Relaxed structures from a DFT study of Cu on Al's site at the Sb core of the 30° Shockley partial in AlSb (F-43m)

They can include metastable forms and reference structures, such as a clean host or a free molecule. Learned potentials proposed many of the starting structures, and made any amorphous part.

The defect in the dipole's cell (Al287CuSb288, charge +2), relaxed in r2SCAN:
576
Lattice="23.3494 -21.4254 1.0394 22.1577 21.4254 -0.9375 0 0 17.4789" pbc="T T T"
Sb 13.609 10.249 -0.397
Al 16.149 11.129 -0.264
Al 31.294 11.143 -0.336
Sb 18.73 6.687 -0.212
Sb 26.312 6.668 -0.18
Al 21.259 7.561 -0.178
Al 28.827 7.555 -0.238
Sb 21.225 10.237 -0.196
Sb 28.791 10.227 -0.247
Al 23.75 11.115 -0.192
Sb 16.177 13.814 -0.237
Sb 23.745 13.79 -0.154
Al 18.715 14.696 -0.164
Al 26.263 14.67 -0.189
Sb 23.874 3.105 -0.09
Al 18.802 4.013 -0.138
Al 26.389 3.995 -0.116
Sb 26.278 17.339 -0.099
Sb 18.787 17.377 -0.067
Al 24.001 0.431 0.041
Al 16.557 0.463 0.047
Al 21.325 18.28 -0.044
Sb 14.093 -0.473 0.123
Al 14.13 -3.153 0.287
Al 29.27 -3.124 0.257
Sb 31.909 -7.571 0.427
Sb 34.458 -3.916 0.419
Al 11.673 -6.833 0.501
Al 34.439 -6.622 0.527
Sb 11.689 -4.193 0.506
Sb 9.133 -7.626 0.629
Al 6.625 -3.2 0.715
Al 37.015 -3.072 0.907
Sb 6.785 -0.556 0.998
Al 4.33 0.451 1.121
Sb 44.898 -0.465 1.174
Al 42.4 0.451 1.24
Sb 4.641 3.112 1.348
Sb 37.194 -0.411 1.383
Al 7.233 3.897 1.482
Sb 7.266 6.612 1.545
Al 37.578 4.084 1.616
Sb 37.624 6.745 1.662
Al 9.798 7.532 1.718
Sb 12.448 3.102 1.838
Sb 35.075 3.252 1.813
Al 32.587 7.624 1.807
Sb 32.568 10.285 1.828
Al 12.341 11.165 1.765
Sb 10.307 -0.532 1.863
Sb 14.915 6.692 1.871
Sb 30.096 6.679 1.94
Sb 17.428 10.251 1.934
Al 27.531 11.114 1.946
Al 14.974 4.016 1.955
Al 30.162 4.003 2.008
Sb 22.527 6.673 2.015
Al 17.449 7.572 1.96
Al 25.049 7.556 2.005
Sb 25.013 10.23 1.99
Al 19.96 11.129 1.987
Sb 19.972 13.809 2.025
Sb 27.52 13.786 1.979
Al 22.499 14.695 2.04
Sb 32.741 -0.46 2.121
Sb 20.077 3.118 2.07
Sb 27.656 3.104 2.073
Al 22.601 3.998 2.083
Sb 22.549 17.372 2.137
Al 25.07 18.278 2.113
Sb 25.302 -0.462 2.221
Al 20.232 0.448 2.243
Al 27.813 0.431 2.184
Al 12.751 0.466 2.22
Sb 17.722 -0.444 2.287
Sb 20.405 -18.295 2.399
Al 22.929 -17.391 2.362
Sb 22.999 -14.716 2.45
Sb 22.928 -4.015 2.375
Al 17.872 -3.118 2.398
Al 25.452 -3.134 2.383
Al 17.976 -13.8 2.509
Al 25.531 -13.831 2.466
Sb 25.552 -11.153 2.492
Sb 17.98 -11.13 2.535
Al 28.087 -10.276 2.542
Al 20.498 -10.246 2.488
Sb 20.471 -7.572 2.465
Sb 28.075 -7.595 2.506
Al 15.418 -6.696 2.543
Al 22.994 -6.689 2.452
Sb 15.368 -4.02 2.486
Sb 30.562 -4.019 2.483
Al 33.086 -3.084 2.537
Al 30.605 -6.697 2.587
Al 10.345 -3.163 2.58
Al 35.05 0.714 2.632
Sb 33.165 -11.192 2.698
Al 12.933 -10.276 2.671
Sb 12.916 -7.612 2.7
Sb 35.71 -7.56 2.743
Al 7.87 -6.748 2.825
Sb 7.871 -4.082 2.881
Al 38.257 -6.704 2.977
Cu 8.159 0.457 2.958
Sb 38.319 -4.02 3.072
Al 40.879 -3.145 3.162
Sb 3.068 -0.469 3.263
Al 0.581 0.461 3.308
Sb 41.15 -0.474 3.406
Al 38.65 0.401 3.522
Sb 8.577 2.922 3.67
Sb 38.805 3.102 3.755
Sb 11.086 6.619 3.929
Al 36.368 7.617 3.864
Al 11.08 3.912 3.97
Al 33.871 4.178 4.006
Sb 33.832 6.818 3.999
Al 13.615 7.556 4.035
Sb 13.611 10.252 3.975
Al 31.307 11.149 4.03
Al 28.835 7.569 4.128
Sb 28.798 10.242 4.122
Al 16.149 11.138 4.108
Sb 16.168 13.825 4.138
Sb 16.256 3.121 4.18
Sb 31.429 3.103 4.18
Al 18.791 4.003 4.237
Sb 18.725 6.68 4.16
Sb 26.321 6.672 4.188
Al 21.255 7.562 4.193
Sb 21.23 10.24 4.173
Al 23.756 11.128 4.177
Sb 23.764 13.809 4.213
Al 18.706 14.699 4.211
Al 26.286 14.705 4.176
Al 31.52 0.405 4.332
Sb 23.878 3.108 4.277
Al 26.39 3.997 4.251
Sb 18.765 17.38 4.316
Sb 26.343 17.389 4.263
Al 21.301 18.282 4.333
Sb 21.532 -0.452 4.415
Sb 29.02 -0.466 4.413
Al 24.039 0.436 4.397
Al 16.382 0.454 4.43
Sb 24.172 -18.29 4.546
Sb 13.842 -0.456 4.524
Al 19.147 -17.395 4.595
Al 26.719 -17.401 4.568
Al 21.739 -13.821 4.64
Sb 24.261 -7.582 4.646
Sb 19.146 -4.014 4.579
Sb 26.731 -4.029 4.591
Al 21.659 -3.125 4.551
Al 29.256 -3.13 4.634
Sb 19.219 -14.716 4.68
Sb 26.79 -14.722 4.653
Al 29.336 -13.849 4.728
Sb 29.365 -11.161 4.739
Sb 21.755 -11.143 4.67
Al 24.281 -10.258 4.671
Al 16.722 -10.249 4.729
Sb 16.696 -7.578 4.712
Al 19.209 -6.688 4.651
Al 26.791 -6.705 4.676
Al 14.078 -3.123 4.652
Sb 14.215 -11.151 4.825
Sb 31.914 -7.565 4.795
Sb 11.558 -3.954 4.838
Sb 34.478 -3.912 4.783
Al 31.902 -10.262 4.856
Al 11.613 -6.659 4.853
Al 34.446 -6.62 4.894
Sb 9.126 -7.604 4.998
Al 6.687 -3.068 5.072
Sb 6.957 -0.359 5.107
Al 35.107 0.714 5.248
Al 37.057 -3.103 5.259
Al 4.428 0.453 5.413
Sb 44.816 -0.46 5.57
Al 42.319 0.453 5.649
Sb 37.427 -0.476 5.731
Sb 4.652 3.128 5.702
Al 7.234 3.975 5.752
Sb 7.261 6.667 5.872
Al 37.604 4.085 5.952
Sb 37.633 6.746 6.03
Sb 35.117 3.232 6.14
Al 9.802 7.545 6.075
Al 12.342 11.172 6.135
Sb 12.415 3.062 6.231
Sb 14.904 6.671 6.248
Al 32.581 7.634 6.208
Sb 32.566 10.294 6.207
Al 14.954 3.987 6.34
Al 30.152 4.008 6.345
Sb 30.091 6.684 6.308
Al 17.44 7.562 6.331
Sb 17.425 10.243 6.301
Al 27.53 11.118 6.315
Sb 20.084 3.118 6.437
Sb 27.649 3.105 6.442
Sb 22.531 6.674 6.383
Al 25.051 7.558 6.371
Sb 25.013 10.233 6.358
Al 19.959 11.125 6.355
Sb 19.977 13.806 6.389
Sb 27.513 13.791 6.351
Al 22.504 14.698 6.404
Sb 32.956 -0.399 6.477
Al 22.606 3.999 6.451
Sb 22.562 17.376 6.494
Al 25.085 18.289 6.462
Sb 25.271 -0.466 6.611
Sb 17.745 -0.45 6.579
Al 20.251 0.446 6.572
Al 27.772 0.431 6.584
Al 22.912 -17.386 6.734
Al 17.87 -3.122 6.748
Sb 20.386 -18.293 6.774
Sb 22.992 -14.711 6.821
Al 25.524 -13.82 6.833
Sb 20.47 -7.572 6.841
Al 22.992 -6.691 6.825
Sb 15.366 -4.028 6.818
Sb 22.924 -4.017 6.751
Sb 30.588 -3.995 6.847
Al 25.447 -3.137 6.757
Al 12.655 0.437 6.783
Al 17.983 -13.798 6.876
Sb 17.982 -11.128 6.908
Sb 25.552 -11.142 6.859
Al 28.088 -10.264 6.912
Al 20.5 -10.246 6.86
Sb 28.084 -7.582 6.875
Al 15.421 -6.702 6.894
Al 33.118 -3.049 6.894
Al 12.933 -10.275 7.002
Sb 12.914 -7.61 6.982
Al 30.617 -6.68 6.954
Sb 33.168 -11.183 7.065
Sb 35.707 -7.555 7.116
Al 7.853 -6.724 7.188
Al 10.367 -3.252 7.158
Sb 7.844 -4.048 7.258
Al 38.252 -6.699 7.36
Sb 38.3 -4.013 7.471
Al 40.857 -3.133 7.548
Al 7.964 0.504 7.487
Sb 3.104 -0.454 7.557
Al 0.614 0.465 7.631
Sb 10.346 -0.638 7.773
Sb 41.053 -0.454 7.832
Al 38.545 0.474 7.98
Sb 8.468 3.11 7.991
Sb 38.784 3.151 8.141
Al 36.365 7.622 8.228
Al 11.06 3.927 8.335
Sb 11.069 6.627 8.299
Sb 13.611 10.252 8.343
Al 33.87 4.058 8.352
Sb 33.857 6.73 8.356
Al 13.605 7.557 8.404
Al 31.288 11.157 8.394
Sb 16.282 3.118 8.55
Sb 31.395 3.131 8.538
Sb 18.732 6.688 8.529
Al 28.827 7.557 8.5
Sb 21.229 10.242 8.544
Sb 28.79 10.231 8.49
Al 16.151 11.131 8.476
Al 23.754 11.125 8.547
Sb 16.179 13.816 8.503
Al 26.27 14.693 8.55
Al 31.604 0.467 8.621
Sb 23.874 3.104 8.649
Al 18.805 4.014 8.604
Al 26.389 3.996 8.623
Sb 26.312 6.67 8.559
Al 21.261 7.565 8.562
Sb 23.752 13.802 8.584
Al 18.716 14.698 8.575
Sb 26.296 17.369 8.634
Sb 29.097 -0.456 8.748
Sb 18.787 17.379 8.673
Al 21.324 18.284 8.696
Sb 21.486 -0.452 8.793
Al 24 0.431 8.779
Al 16.566 0.459 8.778
Sb 24.177 -18.286 8.904
Al 26.718 -17.384 8.917
Sb 19.128 -4.01 8.947
Al 21.644 -3.125 8.921
Sb 14.108 -0.484 8.852
Al 19.144 -17.388 8.974
Sb 26.79 -14.71 9.015
Al 21.738 -13.818 9.014
Sb 21.758 -11.141 9.042
Al 24.284 -10.256 9.043
Sb 24.267 -7.579 9.016
Al 19.196 -6.686 9.021
Al 26.797 -6.699 9.045
Sb 26.742 -4.021 8.958
Al 14.134 -3.163 9.02
Al 29.27 -3.124 8.997
Sb 19.217 -14.711 9.054
Al 29.337 -13.847 9.088
Sb 29.365 -11.159 9.106
Al 16.71 -10.249 9.098
Sb 16.679 -7.576 9.082
Sb 14.192 -11.132 9.189
Al 31.901 -10.261 9.226
Sb 31.91 -7.565 9.166
Al 11.678 -6.854 9.219
Sb 11.699 -4.224 9.214
Sb 34.46 -3.912 9.159
Al 34.44 -6.618 9.268
Sb 9.124 -7.606 9.351
Al 6.636 -3.13 9.482
Al 37.017 -3.07 9.649
Sb 6.693 -0.441 9.642
Al 4.245 0.491 9.801
Sb 44.89 -0.46 9.918
Al 42.394 0.452 9.985
Sb 37.2 -0.41 10.128
Sb 4.608 3.146 10.074
Al 7.181 4.009 10.162
Sb 7.242 6.688 10.256
Al 37.58 4.086 10.357
Sb 37.623 6.748 10.403
Al 9.793 7.547 10.451
Al 32.586 7.624 10.54
Al 12.342 11.171 10.504
Sb 12.443 3.079 10.57
Sb 35.077 3.253 10.553
Sb 14.912 6.686 10.611
Sb 32.566 10.286 10.555
Sb 10.424 -0.658 10.704
Al 14.971 4.008 10.696
Al 30.162 4.002 10.746
Sb 30.096 6.678 10.677
Al 17.447 7.57 10.7
Al 25.049 7.556 10.744
Sb 17.428 10.25 10.673
Sb 25.012 10.231 10.729
Al 19.96 11.13 10.726
Al 27.53 11.115 10.684
Sb 27.519 13.786 10.714
Sb 20.08 3.117 10.81
Sb 27.656 3.103 10.811
Al 22.603 3.998 10.823
Sb 22.528 6.673 10.755
Sb 19.974 13.81 10.764
Al 22.502 14.697 10.779
Al 25.08 18.281 10.847
Sb 32.743 -0.458 10.86
Al 27.812 0.43 10.923
Sb 22.557 17.376 10.875
Sb 25.3 -0.464 10.96
Sb 17.731 -0.447 11.02
Al 12.814 0.449 10.971
Al 20.238 0.446 10.979
Sb 20.401 -18.293 11.139
Al 22.923 -17.386 11.101
Sb 22.927 -4.016 11.114
Al 17.875 -3.121 11.135
Al 25.452 -3.137 11.124
Sb 22.997 -14.712 11.191
Al 25.527 -13.823 11.205
Sb 25.55 -11.147 11.232
Al 20.498 -10.246 11.229
Sb 20.47 -7.572 11.205
Sb 28.075 -7.591 11.246
Al 22.993 -6.691 11.193
Sb 15.373 -4.028 11.22
Sb 30.563 -4.017 11.223
Al 17.977 -13.8 11.251
Sb 17.979 -11.129 11.275
Al 28.085 -10.27 11.282
Al 15.419 -6.703 11.278
Al 30.606 -6.695 11.327
Al 10.392 -3.272 11.329
Al 33.087 -3.082 11.277
Sb 33.166 -11.181 11.436
Al 12.935 -10.285 11.405
Sb 12.919 -7.623 11.428
Al 35.053 0.715 11.374
Sb 35.713 -7.556 11.483
Al 7.869 -6.749 11.56
Sb 7.879 -4.085 11.612
Al 38.259 -6.702 11.717
Al 8.155 0.462 11.728
Sb 38.322 -4.018 11.813
Al 40.883 -3.143 11.904
Sb 3.076 -0.463 11.992
Al 0.588 0.461 12.05
Sb 41.159 -0.473 12.157
Al 38.657 0.401 12.268
Sb 8.505 3.077 12.327
Sb 38.806 3.104 12.497
Al 36.366 7.62 12.605
Al 11.083 3.912 12.69
Al 33.871 4.18 12.744
Sb 11.076 6.616 12.663
Sb 33.83 6.821 12.736
Sb 13.61 10.25 12.713
Al 13.609 7.554 12.772
Al 16.148 11.137 12.847
Al 31.309 11.136 12.764
Sb 16.258 3.117 12.92
Sb 31.429 3.103 12.92
Sb 18.724 6.679 12.899
Sb 26.32 6.669 12.926
Al 21.254 7.56 12.932
Al 28.834 7.566 12.866
Sb 21.228 10.238 12.912
Sb 28.797 10.237 12.858
Al 23.754 11.124 12.917
Sb 16.17 13.824 12.877
Al 26.285 14.69 12.917
Sb 23.878 3.106 13.016
Al 18.793 4.003 12.976
Al 26.39 3.995 12.99
Sb 23.762 13.802 12.952
Al 18.709 14.7 12.951
Sb 26.338 17.369 12.998
Al 24.039 0.434 13.137
Al 31.521 0.405 13.071
Sb 18.772 17.381 13.057
Al 21.31 18.282 13.072
Sb 21.531 -0.453 13.156
Sb 29.02 -0.467 13.152
Al 16.41 0.452 13.173
Sb 24.167 -18.288 13.284
Al 19.149 -17.395 13.339
Al 26.707 -17.385 13.306
Sb 19.145 -4.014 13.32
Sb 26.731 -4.032 13.332
Al 21.659 -3.126 13.291
Sb 13.886 -0.469 13.271
Sb 19.22 -14.716 13.422
Sb 26.786 -14.711 13.396
Al 21.741 -13.822 13.385
Sb 21.755 -11.144 13.413
Al 24.283 -10.26 13.415
Sb 24.261 -7.583 13.388
Al 19.207 -6.688 13.392
Al 26.793 -6.709 13.421
Al 14.097 -3.139 13.395
Al 29.256 -3.13 13.374
Al 29.329 -13.833 13.473
Sb 29.364 -11.15 13.483
Al 16.72 -10.248 13.469
Sb 16.693 -7.578 13.454
Sb 31.915 -7.562 13.535
Sb 34.479 -3.91 13.523
Sb 14.211 -11.147 13.568
Al 31.902 -10.257 13.597
Al 11.626 -6.698 13.596
Al 34.447 -6.617 13.633
Sb 11.591 -4.006 13.593
Sb 9.13 -7.624 13.725
Al 6.703 -3.158 13.847
Al 37.058 -3.102 13.999
Sb 6.962 -0.48 13.97
Al 35.106 0.716 13.989
Al 4.449 0.452 14.128
Sb 44.846 -0.462 14.325
Al 42.34 0.451 14.399
Sb 4.646 3.122 14.432
Sb 37.426 -0.475 14.472
Al 7.209 3.984 14.519
Sb 7.257 6.667 14.614
Al 37.603 4.087 14.693
Sb 37.632 6.748 14.772
Al 9.8 7.543 14.815
Sb 35.116 3.234 14.88
Al 32.581 7.632 14.948
Sb 32.565 10.29 14.948
Al 12.341 11.171 14.874
Sb 12.405 3.058 14.961
Sb 14.9 6.67 14.984
Sb 30.091 6.683 15.048
Sb 17.424 10.242 15.04
Al 14.948 3.986 15.073
Al 30.152 4.008 15.085
Sb 22.529 6.671 15.122
Al 17.438 7.56 15.069
Al 25.05 7.552 15.11
Sb 25.01 10.225 15.098
Al 19.958 11.124 15.094
Al 27.528 11.105 15.055
Sb 19.978 13.805 15.129
Sb 27.512 13.773 15.091
Al 22.507 14.695 15.144
Sb 32.955 -0.399 15.217
Sb 20.084 3.117 15.176
Sb 27.648 3.104 15.182
Al 22.606 3.997 15.19
Sb 22.568 17.375 15.235
Al 25.097 18.278 15.201
Sb 17.75 -0.45 15.332
Al 20.254 0.446 15.317
Al 27.772 0.43 15.324
Sb 25.271 -0.466 15.352
Sb 20.392 -18.295 15.516
Al 22.919 -17.391 15.481
Sb 22.924 -4.017 15.492
Al 17.874 -3.122 15.493
Al 25.447 -3.137 15.497
Al 12.678 0.436 15.503
Sb 22.997 -14.715 15.565
Al 17.982 -13.797 15.617
Al 25.528 -13.825 15.584
Sb 17.98 -11.127 15.649
Sb 25.554 -11.147 15.605
Al 20.499 -10.245 15.601
Sb 20.468 -7.571 15.582
Sb 28.086 -7.589 15.621
Al 15.421 -6.702 15.64
Al 22.991 -6.692 15.566
Sb 15.371 -4.029 15.57
Sb 30.588 -3.997 15.588
Al 33.117 -3.05 15.633
Al 28.093 -10.274 15.664
Sb 12.914 -7.61 15.744
Al 30.618 -6.681 15.696
Sb 33.168 -11.186 15.804
Al 12.931 -10.275 15.752
Sb 35.707 -7.556 15.855
Al 7.868 -6.784 15.934
Al 10.377 -3.291 15.89
Sb 7.869 -4.131 16.008
Al 38.252 -6.7 16.098
Sb 38.302 -4.014 16.209
Al 40.859 -3.134 16.286
Sb 3.186 -0.47 16.314
Al 7.999 0.444 16.308
Sb 10.382 -0.671 16.436
Al 0.668 0.452 16.39
Sb 41.056 -0.456 16.57
Al 38.547 0.474 16.718
Sb 8.469 3.073 16.726
Sb 38.785 3.15 16.88
Sb 11.066 6.618 17.036
Al 36.363 7.623 16.971
Al 11.058 3.916 17.078
Al 33.868 4.06 17.092
Sb 33.855 6.731 17.098
Al 13.602 7.553 17.142
Sb 16.278 3.121 17.285
Sb 31.394 3.131 17.279
Al 31.604 0.468 17.36
Sb 21.486 -0.451 17.537
Sb 29.097 -0.456 17.488
Sb 24.192 -18.296 17.649
Al 19.146 -17.389 17.714
Al 26.737 -17.408 17.673
Sb 19.129 -4.009 17.692
Sb 26.742 -4.022 17.698
Al 21.645 -3.124 17.662
Sb 19.217 -14.712 17.793
Sb 26.8 -14.731 17.763
Al 21.738 -13.819 17.754
Sb 21.758 -11.142 17.781
Al 24.285 -10.257 17.784
Al 16.709 -10.248 17.84
Sb 16.678 -7.574 17.827
Sb 24.267 -7.58 17.756
Al 19.195 -6.685 17.763
Al 26.798 -6.699 17.786
Al 29.352 -13.884 17.854
Sb 29.371 -11.187 17.86
Sb 14.191 -11.131 17.936
Al 31.901 -10.269 17.967
